DFT results

HfZr<sub>3</sub>Se<sub>12</sub> (space group Cm), under uniaxial strain of -3% in the [010] direction
functional: HSE06+D3
longest distance from Se to its first shell of neighbours: 2.880 Å
mean transverse strain: 0.599 %

CsK<sub>2</sub>Ag<sub>3</sub>C<sub>6</sub> (space group C2/m)
functional: G0W0+BSE
binding energy of the lowest direct exciton: 1.064 eV
refractive index at 589 nm with excitons: 1.870

Ga<sub>4</sub>AlSb<sub>5</sub> (space group Cm), under uniaxial strain of +0.75% in the [0001] direction
functional: r2SCAN
volume: 29.1 Å³ per atom

Y3FeIn5 (space group P-62m)
functional: SevenNet-l3i5 (machine-learned potential)
remark: not the ground state
energy of formation: -0.37 eV per atom

RbUF6 (space group R-3)
functional: SevenNet-0 (machine-learned potential)
volume: 19.2 Å³ per atom

Mn<sub>2</sub>Co<sub>3</sub>Ga (space group P-3m1)
functional: SOGGA
volume: 11.0 Å³ per atom

ReTi<sub>2</sub>S<sub>2</sub>Se<sub>4</sub> (space group P3m1)
functional: v2-sregTM
calculated band gap: 0.00 eV

C<sub>16</sub>H<sub>20</sub>S<sub>2</sub> (space group P-1)
functional: r2SCAN+rVV10
energy of formation: -0.11 eV per atom

Ru<sub>2</sub>IrO<sub>6</sub> (space group P-3m1), +1.6% equibiaxial strain in (0001)
functional: r2SCAN
volume: 9.6 Å³ per atom

TaV<sub>2</sub>W<sub>2</sub>Si<sub>10</sub> (space group I4/mmm)
functional: LDA
density of states within about 0.4 eV of the Fermi level: 0.286 states/eV per atom

YCrFeCoC (space group Pmmm), -4.5% biaxial strain in (001), no Poisson relaxation
functional: LDA
remark: doubtful
energy relative to the unstrained cell: 81.16 meV/atom
mean in-plane stress, positive in tension: -26.68 GPa

PtZn7 (space group Fm-3m), +1% biaxial strain in the (110) plane
functional: r2SCAN
remark: doubtful: the k-mesh, or the interpolation on it, may be too coarse
energy relative to the unstrained cell: 1.366 meV/atom
mean in-plane stress, positive in tension: 1.845 GPa

C<sub>8</sub>H<sub>6</sub>N<sub>2</sub>S<sub>6</sub> (space group P2<sub>1</sub>/c), under an applied pressure of 0.5 GPa
functional: LDA
mean electron mass: 0.76 electron masses

AgPdSn (space group F-43m)
functional: r2SCAN
volume: 20.7 Å³ per atom

Co<sub>4</sub>Cu<sub>3</sub>Ni (space group Immm)
functional: PBEsol
density of states within about 0.2 eV of the Fermi level: 1.052 states/eV per atom
spin polarisation near the Fermi level: -73.07 %
largest spin moment on one atom: 1.607 μB

CdSiAs<sub>2</sub> (space group Pmn2<sub>1</sub>)
functional: LDA
remark: doubtful: it includes the strain energy of another functional's geometry
energy relative to the I-42d order: 80.70 meV/atom